Computed values

According to ωB97X-D3(BJ), the gas-phase silylation TiCl4 + SiH2Cl2 → Ti(SiHCl2)Cl3 + HCl has a Ti-Si distance (new bond in the first product) of 2.50 Å, a Ti-Si Mayer bond order (new bond in the first product) of 0.93, a Hirshfeld charge on the Ti in the first product of 0.35 e, a H-Cl distance (new bond in the second product) of 1.28 Å and a H-Cl Mayer bond order (new bond in the second product) of 0.99.
According to PBE0-D3(BJ), gaseous Ti(SiH3)(OMe)3 has a Ti-Si distance (centre to ligand) of 2.580 Å, a Ti-O distance (centre to ligand) of 1.765 Å, an intrinsic atomic orbital charge on the central Ti of 1.29 e and a Bader charge on the central Ti of 2.06 e.